First-principles data

HfCo4Zn8 in C2/m, V_Zn^{0} defect (14-fold site), relative to the pure elements, supercell of 26 atoms by SevenNet-l3i5 (machine-learned potential) => formation energy 0.98 eV
AgHg2BSe4 in I-4 by DFT-PBEsol => elastic constant C44 23.72 GPa, Poisson's ratio (Hill average) 0.368, longitudinal speed of sound in a polycrystal 3.452 km/s, transverse speed of sound in a polycrystal 1.579 km/s, elastic Debye temperature 185.1 K
H4MnPO5F in P-1, V_O^{0} defect (site 5 of 5), 24 atoms per supercell by r2SCAN+rVV10 => net spin moment of the cell 10 μB, largest spin moment on one atom 4.418 μB
(110) Mg2YAg surface in F-43m, 12.4 Å thin film by DFT-r2SCAN => work function 3.50 eV
BaCuN in P-1, neutral O interstitial, 36-atom cell, from the pure elements by DFT-HSE06 => formation energy -0.87 eV
(11-20) Cd4ZnS4Te surface in R3m, 4.1 Å thin film by r2SCAN+D3(BJ) => surface energy 0.39 J/m²
AlGeO3 in P-31m, (10-10) surface, 16.8 Å film by MS-PBEl (remark: doubtful: it includes the strain energy of another functional's geometry) => surface energy 1.25 J/m²
Hf3PtSe8 in C2/m, nanosheet, 2L by HISS => theoretical smallest direct gap 1.498 eV
Ca4Zn3In in I4/mmm, (100) surface, 10.4 Å film by DFT-PBEsol => surface energy 0.74 J/m²
(110) Zr2VTe4 surface in C2/m, 11.2 Å thin film by DFT-PBEsol => density of states within about 0.2 eV of the Fermi level 0.617 states/eV per atom, spin polarisation near the Fermi level 27.66 %, largest spin moment on one atom 2.274 μB
1T-HfTe2 in P-3m1, Pt_Hf defect, substituted fraction x = 1/9 by SOGGA (remark: doubtful: it includes the strain energy of another functional's geometry) => substitution energy 2.21 eV
(11-20) GaAl3N3As surface in P3m1, 6.5 Å thin film by DFT-r2SCAN => mean distance to the nearest neighbour 1.909 Å, distance between the film's outermost nuclei 6.689 Å, shortest distance between two atoms 1.780 Å